r²SCAN molecular dynamics run on bare 4H-SiC(11-20), recoil ejection of C from the surface, kick along the outward normal to the C atom, which has 3 C-Si bonds to the surface and is outermost, 1.07 nm² cell at 0 K, one trajectory after a recoil of 10.97 eV finished: maximum force opposing ejection of the C atom = 5.55 eV/Å, C height change z − z_0 at the peak restoring force = 1.25 angstrom, ejection angle from the surface normal as the C clears the surface = 51 degrees, parallel kinetic energy E_∥ of C on clearing the surface = 0.57 eV, slab kinetic energy as the C atom clears the surface = 1.10 eV, largest substrate-atom displacement u_max at the instant the emitted C gets clear = 0.45 angstrom
r²SCAN molecular dynamics run on pristine TaC(100), recoil ejection of C from the surface, kick along the outward normal to the C atom, which has 5 C-Ta bonds to the surface and is outermost, 0.79 nm² cell at 0 K, one trajectory after a recoil of 9.255 eV finished: maximum force opposing ejection of the C atom = 4.25 eV/Å, C height change z − z_0 at the peak restoring force = 1.43 angstrom, ejection angle from the surface normal as the C clears the surface = 0 degrees, parallel kinetic energy E_∥ of C on clearing the surface = 0.00 eV, slab kinetic energy as the C atom clears the surface = 0.63 eV, largest substrate-atom displacement u_max at the instant the emitted C gets clear = 0.12 angstrom